BaCdGeSe4 (Ama2) was studied in r2SCAN+rVV10, where its formation energy per atom equals -1.09 eV/atom.

monoclinic Na2HoBiS4 (P2/m, no. 10) was studied in DFT-r2SCAN, where its formation energy per atom equals -1.51 eV/atom.